We ran r²SCAN on Au₇In₂Ga₂ [C2/m] (remark: doubtful: it relaxed to a cell whose proportions differ from the given one's by over 8%) and found that its bulk modulus is 92 GPa.
When TiV₃ [Cmcm] is calculated with vdW-DF-cx, the density of states within about 0.2 eV of the Fermi level is 1.684 states/eV per atom.
When Rh₃NiZn₄ [P4/mmm] is calculated with LDA, the density of states within about 0.4 eV of the Fermi level is 0.671 states/eV per atom.
We ran r²SCAN+SOC on the (110) face of Ta₈Zn [I4/mmm] (13.6-Å-thick slab) and found that its work function is 4.9 eV.
When Se replacing F (site 1 of 3) in cryolite-type sodium hexafluoroscandate (1 in every 24 substituted) is calculated with PBE0-1/3, the computed gap between filled and empty levels is 3.537 eV, the net spin moment of the cell is 1 μB and the largest spin moment on one atom is 0.644 μB.
We ran r²SCAN+SOC on the (100) surface of Pt2GeSn [Pmmn] (6.0 Å film) (remark: doubtful: it includes the strain energy of another functional's geometry) and found that its surface energy is 1.1 J/m2.
When NaLi₂AgI₄ [I-42m] is calculated with r²SCAN, the mean electron mass is 0.33 m_e.
When Zr₂MoFe₃ [R-3m] is calculated with r²SCAN, the density of states within about 0.4 eV of the Fermi level is 0.710 states/eV per atom and the largest spin moment on one atom is 2.518 μB.
We ran r²SCAN+D3(BJ) on TaWS₂Se₂ [Cm] and found that its density of states within about 0.2 eV of the Fermi level is 0.413 states/eV per atom.
When CoCu3Al6 [P3m1] is calculated with GGA-PBEsol, the density of states within about 0.4 eV of the Fermi level is 0.205 states/eV per atom.
When a neutral vacancy on the Rb sublattice (13-fold site) in Rb₅CoTeO₂ [P4/mmm] (36-atom cell, μ_i = μ_i(pure element)) is calculated with r²SCAN+rVV10, the defect formation energy is 1.3 eV.
We ran GGA-PBEsol on N replacing S (next to 3 Cd) in PbCd₃S₄ [Cm] (1 in every 16 substituted) and found that its net spin moment of the cell is 1 μB and its largest spin moment on one atom is 0.383 μB.
When Hf replacing Ba in barium nickel trioxide [P6₃mc] (1 in every 6 substituted) is calculated with TASK, the net spin moment of the cell is 1.979 μB and the largest spin moment on one atom is 0.625 μB.
When PtAu₁₅ [P-6m2] is calculated with LDA, the density of states within about 0.4 eV of the Fermi level is 0.297 states/eV per atom.
We ran HSE06 on N replacing B (site 2 of 2) in beta-molybdenum diboride [R-3m] (1 in every 16 substituted) (remark: doubtful: it includes the strain energy of another functional's geometry) and found that its substitution energy is 4.7 eV.
We ran PET-OMat-S (machine-learned potential) on Rh₂ZnB [Cmcm] and found that its bulk modulus is 195 GPa.
We ran WC on Cd₆S₅Se [C222] and found that its computed widest gap near the Fermi level is 0.819 eV and its computed gap between filled and empty levels is 0.819 eV.
We ran TASK on a thin film exposing the (101) face of ScAgAs₂ (around 11 Å in thickness, indices relative to the ordered structure's axes, outermost Ag exchanged for Cd) and found that its work function is 2.6 eV.
When Ti replacing Cu in stannite Cu₂CdSiTe₄ [I-42m] (1 in every 8 substituted) is calculated with PBEsol+DMFT, the largest lasting moment of a d shell in the paramagnet is 2.521 μB and the largest instantaneous moment of a d shell is 2.721 μB.
We ran r²SCAN on a neutral Y-on-Co antisite in Y3Fe2Co6Ni [C2/m] (36-atom cell) and found that its density of states within about 0.4 eV of the Fermi level is 0.844 states/eV per atom, its spin polarisation near the Fermi level is -46.44 %, its net spin moment of the cell is 37.28 μB and its largest spin moment on one atom is 2.852 μB.
We ran GW (G0W0@PBEsol) on Si replacing Ge in monoclinic indium digermanate (10% Si doping) and found that its computed widest gap near the Fermi level is 3.857 eV and its computed gap between filled and empty levels is 3.857 eV. Experimentally, undoped In2Ge2O7 (C2/m) has a band gap of 4.43 eV.
We ran GGA-PBEsol on CsAu₂P [Cmcm] and found that its energy of formation is -0.4 eV/atom.
We ran HSE06 on Ga₂TeSe₂ [P1] and found that its mean distance from Te to its 2 nearest neighbours is 2.645 Å.
When La2Ti2SiO9 [C2/m] is calculated with HSE06, the computed widest gap near the Fermi level is 4.234 eV and the computed gap between filled and empty levels is 4.234 eV.
When the (100) surface of Sc2MoGa5 [I4mm] (15.3 Å film) is calculated with HSE03, the work function is 4.4 eV.
We ran r²SCAN+SOC on LaPd₃In₂ [P6₃/mmc] and found that its density of states within about 0.4 eV of the Fermi level is 0.497 states/eV per atom.
We ran HSE06 on MgPdGa [Pnma] and found that its computed band gap is 0.0 eV.
When Zn substituting for Cu in BaLaCuO4 [I4mm] (1 in 5) is calculated with AM05 (remark: doubtful: the average over energy may be far from the value at the Fermi level itself, and can even change the other way), the density of states within about 0.4 eV of the Fermi level is 0.297 states/eV per atom.
When Ag₅Al [Cm] is calculated with BEEF-vdW, the density of states within about 0.4 eV of the Fermi level is 0.260 states/eV per atom.
When Mn replacing Mg in MgCu₂Zn₄ [I4/mmm] (1 in every 4 substituted) is calculated with r²SCAN, the substitution energy is 0.1 eV.
When CuPS [Pnma] is calculated with HSE06, the density of states within about 0.4 eV of the Fermi level is 0.015 states/eV per atom.
When the (010) face of CuMnBiSe₃ [P2₁/m] (7.8-Å-thick slab) is calculated with GGA-PBEsol (remark: not the ground state), the largest spin moment on one atom is 4.148 μB.